Calculated properties

Q: What does PBE give for a (100)-oriented surface of Al$_{4}$N$_{3}$F$_{3}$ in No. 5 (slab thickness = 4.1 Å)?
A: The mean nearest-neighbour (NN) spacing is 1.874 angstrom, the film thickness t from the outermost nuclear positions is 3.173 angstrom and the minimum distance between any two atoms is 1.821 angstrom.

Task: estimate the PBEsol result for a (110)-oriented surface of rock-salt strontium telluride (slab thickness = 4.7 Å).
Answer: mean nearest-neighbour (NN) spacing 3.139 angstrom, film thickness t from the outermost nuclear positions 2.559 angstrom and minimum distance between any two atoms 3.139 angstrom

Task: estimate the PBEsol result for a (010)-oriented surface of ferroelectric orthorhombic zirconium dioxide (slab thickness = 10.1 Å).
Answer: mean nearest-neighbour (NN) spacing 2.058 angstrom, film thickness t from the outermost nuclear positions 9.294 angstrom and minimum distance between any two atoms 1.969 angstrom

Task: estimate the PBEsol result for the (001) surface of rock-salt RbCl in Fm-3m (9.8 Å film).
Answer: mean nearest-neighbour (NN) spacing 3.251 angstrom, film thickness t from the outermost nuclear positions 6.520 angstrom and minimum distance between any two atoms 3.241 angstrom

Q: What does PBE give for a (10$\bar{1}$0)-oriented surface of Sc$_{2}$Pb intermetallic in No. 194 (slab thickness = 8.9 Å)?
A: The mean nearest-neighbour (NN) spacing is 3.009 angstrom, the film thickness t from the outermost nuclear positions is 7.462 angstrom and the minimum distance between any two atoms is 2.967 angstrom.

Task: estimate the PBE+D3(BJ) result for a sheet of ZrTiTe4 in P2/m (2 layers).
Answer: mean nearest-neighbour (NN) spacing 2.792 angstrom, out-of-plane distance between the outermost atoms 10.15 angstrom and average spacing between adjacent layers 6.504 angstrom

Task: estimate the PBEsol result for a (010)-oriented surface of manganese arsenide (Mn$_{3}$As$_{2}$) in No. 12 (slab thickness = 3.5 Å).
Answer: mean nearest-neighbour (NN) spacing 2.374 angstrom, film thickness t from the outermost nuclear positions 2.927 angstrom and minimum distance between any two atoms 2.337 angstrom

Q: What does LDA give for a (010)-oriented surface of Ti$_{2}$CoCu intermetallic in No. 11 (slab thickness = 4.5 Å)?
A: The mean nearest-neighbour (NN) spacing is 2.346 angstrom, the film thickness t from the outermost nuclear positions is 3.081 angstrom and the minimum distance between any two atoms is 2.280 angstrom.

Q: What does PBE give for a (110)-oriented surface of NiCoAl intermetallic in No. 216 (slab thickness = 5.8 Å)?
A: The mean nearest-neighbour (NN) spacing is 2.313 angstrom, the film thickness t from the outermost nuclear positions is 4.079 angstrom and the minimum distance between any two atoms is 2.275 angstrom.

Q: What does PBEsol give for a (001)-oriented surface of NbPS in No. 71 (slab thickness = 17.8 Å)?
A: The mean nearest-neighbour (NN) spacing is 2.439 angstrom, the film thickness t from the outermost nuclear positions is 16.57 angstrom and the minimum distance between any two atoms is 2.229 angstrom.

Task: estimate the PBEsol result for the (110) surface of TiNbC2 in P4/mmm (8.8 Å film).
Answer: mean nearest-neighbour (NN) spacing 2.117 angstrom, film thickness t from the outermost nuclear positions 6.667 angstrom and minimum distance between any two atoms 2.042 angstrom

Task: estimate the PBE result for a (10$\bar{1}$1)-oriented surface of AgAl intermetallic in No. 166 (slab thickness = 10.2 Å).
Answer: mean nearest-neighbour (NN) spacing 2.710 angstrom, film thickness t from the outermost nuclear positions 9.316 angstrom and minimum distance between any two atoms 2.673 angstrom

Task: estimate the PBE result for a (11-20) film of CoAg (about 8 Å thick ({110} on the underlying cubic axes), with Ru for the outermost Ag).
Answer: mean nearest-neighbour (NN) spacing 2.509 angstrom, out-of-plane distance between the outermost atoms 6.722 angstrom and nearest-neighbour distance from a substitution site to the rest of the slab 2.648 angstrom

Q: What does PBEsol give for the (0001) surface of beta-Ge3N4 in P63/m (6.2 Å film)?
A: The mean nearest-neighbour (NN) spacing is 1.784 angstrom, the film thickness t from the outermost nuclear positions is 5.261 angstrom and the minimum distance between any two atoms is 1.733 angstrom.

Task: estimate the PBEsol result for a (100)-oriented surface of ordered Zr$_{0.5}$Ti$_{0.5}$Si in No. 11 (slab thickness = 10.3 Å).
Answer: mean nearest-neighbour (NN) spacing 2.547 angstrom, film thickness t from the outermost nuclear positions 8.758 angstrom and minimum distance between any two atoms 2.413 angstrom

Task: estimate the PBEsol result for a (001)-oriented surface of TiMoAl$_{4}$ intermetallic in No. 12 (slab thickness = 18.1 Å).
Answer: mean nearest-neighbour (NN) spacing 2.641 angstrom, film thickness t from the outermost nuclear positions 16.36 angstrom and minimum distance between any two atoms 2.585 angstrom

Task: estimate the r2SCAN result for a (110)-oriented surface of ThPdSn intermetallic in No. 216 (slab thickness = 7.1 Å).
Answer: mean nearest-neighbour (NN) spacing 2.832 angstrom, film thickness t from the outermost nuclear positions 4.878 angstrom and minimum distance between any two atoms 2.752 angstrom

Task: estimate the PBE result for a (11$\bar{2}$0)-oriented surface of sodium yttrium oxide in No. 166 (slab thickness = 3.4 Å).
Answer: mean nearest-neighbour (NN) spacing 2.118 angstrom, film thickness t from the outermost nuclear positions 1.349 angstrom and minimum distance between any two atoms 2.077 angstrom

Q: What does PBE+D3(BJ) give for a two-dimensional (2D) nanosheet of ordered Zr$_{0.5}$Ti$_{0.5}$Se$_{1.5}$Te$_{0.5}$ in No. 6 (1L)?
A: The mean nearest-neighbour (NN) spacing is 2.623 angstrom, the out-of-plane distance between the outermost atoms is 3.508 angstrom, the cell parameter a is 3.627 angstrom and the unit-cell edge length b is 6.372 angstrom.

Q: What does PBEsol give for a (110)-oriented surface of L10 NiFe (slab thickness = 7.0 Å)?
A: The mean nearest-neighbour (NN) spacing is 2.429 angstrom, the film thickness t from the outermost nuclear positions is 5.204 angstrom and the minimum distance between any two atoms is 2.421 angstrom.

Task: estimate the PBEsol result for a (11$\bar{2}$0)-oriented surface of ordered Zr$_{0.5}$Ti$_{0.5}$N in No. 187 (slab thickness = 9.1 Å).
Answer: mean nearest-neighbour (NN) spacing 2.082 angstrom, film thickness t from the outermost nuclear positions 7.730 angstrom and minimum distance between any two atoms 1.964 angstrom

Task: estimate the rev-vdW-DF2 result for a two-dimensional (2D) nanosheet of CoSBr in No. 59 (4 monolayers).
Answer: mean nearest-neighbour (NN) spacing 2.287 angstrom, out-of-plane distance between the outermost atoms 29.39 angstrom and average spacing between adjacent layers 7.991 angstrom

Task: estimate the PBE result for a (001)-oriented surface of rutile-type vanadium(II) fluoride (slab thickness = 4.9 Å).
Answer: mean nearest-neighbour (NN) spacing 2.026 angstrom, film thickness t from the outermost nuclear positions 3.055 angstrom and minimum distance between any two atoms 2.016 angstrom

Task: estimate the PBE+D3(BJ) result for a two-dimensional (2D) nanosheet of titanium tin selenide (TiSnSe$_{4}$) in No. 10 (2 monolayers).
Answer: mean nearest-neighbour (NN) spacing 2.592 angstrom, out-of-plane distance between the outermost atoms 9.192 angstrom and average spacing between adjacent layers 6.005 angstrom

Task: estimate the PBEsol result for the (11-20) surface of CaInAlO4 in R3m (6.8 Å film).
Answer: mean nearest-neighbour (NN) spacing 1.962 angstrom, film thickness t from the outermost nuclear positions 5.750 angstrom and minimum distance between any two atoms 1.768 angstrom

Task: estimate the PBEsol result for a (100)-oriented surface of hafnium vanadium nickel silicide (HfVNiSi$_{2}$) in No. 119 (slab thickness = 5.6 Å).
Answer: mean nearest-neighbour (NN) spacing 2.404 angstrom, film thickness t from the outermost nuclear positions 4.274 angstrom and minimum distance between any two atoms 2.254 angstrom

Q: What does PBEsol give for a (110)-oriented surface of ordered NaBr$_{0.5}$Cl$_{0.5}$ in No. 123 (slab thickness = 8.7 Å)?
A: The mean nearest-neighbour (NN) spacing is 2.831 angstrom, the film thickness t from the outermost nuclear positions is 6.068 angstrom and the minimum distance between any two atoms is 2.737 angstrom.

Q: What does PBE give for a (110)-oriented surface of Ti$_{4}$CN$_{3}$ in No. 123 (slab thickness = 8.5 Å)?
A: The mean nearest-neighbour (NN) spacing is 2.049 angstrom, the film thickness t from the outermost nuclear positions is 6.609 angstrom and the minimum distance between any two atoms is 1.945 angstrom.

Task: estimate the PBE result for the (101) surface of KInTe2 in I4/mcm (11.4 Å film).
Answer: mean nearest-neighbour (NN) spacing 2.978 angstrom, film thickness t from the outermost nuclear positions 9.827 angstrom and minimum distance between any two atoms 2.652 angstrom

Q: What does PBEsol give for the (11-20) surface of SnGe4SeTe4 in R3m (8.4 Å film)?
A: The mean nearest-neighbour (NN) spacing is 2.741 angstrom, the film thickness t from the outermost nuclear positions is 6.538 angstrom and the minimum distance between any two atoms is 2.592 angstrom.

Task: estimate the r²SCAN+D3(BJ) result for a two-dimensional (2D) nanosheet of ordered MoS$_{1.5}$Se$_{0.5}$ in No. 12 (3 monolayers).
Answer: mean nearest-neighbour (NN) spacing 2.420 angstrom, out-of-plane distance between the outermost atoms 15.88 angstrom and average spacing between adjacent layers 6.306 angstrom

Task: estimate the PBE result for a (001)-oriented surface of PtPd$_{2}$ intermetallic in No. 139 (slab thickness = 11.9 Å).
Answer: mean nearest-neighbour (NN) spacing 2.777 angstrom, film thickness t from the outermost nuclear positions 9.812 angstrom and minimum distance between any two atoms 2.771 angstrom